trigonal SnGeSe<sub>4</sub> (P-3m1), -2.4% [0001] uniaxial strain | LDA | DOS near E<sub>F</sub> (about ±0.2 eV): 0.201 states/eV per atom | strain energy: 0.948 meV atom⁻¹ | uniaxial stress (tension positive): -0.558 GPa
tetragonal MgPbO<sub>2</sub> (P4/nmm), -1.6% [001] uniaxial strain | HSE06@PBE | calculated minimum direct energy gap: 2.837 eV
In6MoO12 (R-3) | SCAN | ΔH<sub>f</sub>: -1.91 eV/atom
trigonal Sn<sub>3</sub>SeTe<sub>2</sub> (P-3m1), (0001) in-plane biaxial strain of -1.5% | PET-OMAD-S (machine-learned potential) | strain energy: 1.997 meV atom⁻¹ | average in-plane stress (tensile positive): -0.733 GPa
rhombohedral Hf<sub>2</sub>Sn<sub>3</sub>O<sub>10</sub> (R-3m) | SevenNet-l3i5 (machine-learned potential) | bulk modulus B<sub>0</sub>: 158 GPa
InScN2 (P-4m2) | HSE06 | calculated minimum direct energy gap: 3.029 eV
MoTe<sub>4</sub>Br, nanosheet, +1% in-plane uniaxial strain perpendicular to the shortest lattice vector | r²SCAN | valence band maximum below the vacuum level: 5.24 eV
TiSn3S7Se (P3m1), -3% uniaxial strain along [11-20] | HSE06 | calculated energy gap: 0.56 eV